Calculated properties

formula, space group, case, observed, method, result
Ir7Sn4B3, No. 176, -, -, DFT (r2SCAN), C11 345 GPa; C12 148 GPa; C13 122 GPa; C33 471 GPa; C44 52.9 GPa
Pd4InAl3, No. 166, -, -, DFT (r2SCAN), R(450 nm) 34 %; R(550 nm) 29 %; R(633 nm) 84 %; R(650 nm) 87 %
RbDyS2, No. 166, -, -, r²SCAN+rVV10, bulk modulus B0 50 GPa
Cu3Mn3O8, No. 96, -, -, r²SCAN+U, mean Bader atomic volume of copper 11.2 Å3; mean Bader atomic volume of manganese 6.8 Å3; mean Bader atomic volume of oxygen 11.1 Å3
Ni2PtZn, No. 139, -, -, DFT (r2SCAN), local magnetic moment on Ni 0.62 μ_B; local magnetic moment on Pt 0.24 μ_B
SrCaPt2, No. 187, -, -, DFT (r2SCAN), volume-specific absorption cross-section σ_abs/V of a small sphere in H₂O (400–700 nm) 18 μm²/μm³; volume-specific absorption cross-section σ_abs/V of a small sphere in H₂O (700–1350 nm) 7.6 μm²/μm³
Tl5S2Br, No. 140, -, -, r²SCAN+rVV10, thallium 6s occupation number per atom 1.8; occupied Tl 6s band center relative to the valence band maximum -4.95 eV; thallium 6p occupation number per atom 1.0; sulfur 3p occupation number per atom 4.6; occupied S 3p band center relative to the valence band maximum -2.22 eV; bromine 4p occupation number per atom 5.3
Pd4Pt3Ga, No. 12, -, -, DFT (r2SCAN), calculated electronic band gap 0.00 eV
Ir3In2Sn2, No. 12, 193Ir Mössbauer parameters, -, DFT (r2SCAN), mean IS (vs. metallic Ir) -0.51 mm/s
C6H13CdNO9, No. 4, -, -, r²SCAN+rVV10, carbon 2p occupation number per atom 2.3; occupied C 2p band center relative to the valence band maximum -5.11 eV; oxygen 2p occupation number per atom 4.8; occupied O 2p band center relative to the valence band maximum -3.19 eV
Ba2PuTcO6, Fm-3m, -, -, DFT (r2SCAN), electron DOS effective mass 23 m0; effective conduction band density of states (300 K) 2.8e+21 per cm³; energy distance to the next-lowest conduction band with the same spin orientation 0.38 eV; mh* 7.3 m0; valence-band density-of-states effective mass 15 m0; effective density of states in the valence band at 300 K 1.4e+21 per cm³
AgAlSe2, No. 84, -, "AgAlSe2 (chalcopyrite, I-42d): band gap = 2.55 eV", GW (G0W0@r²SCAN), calculated electronic band gap 3.87 eV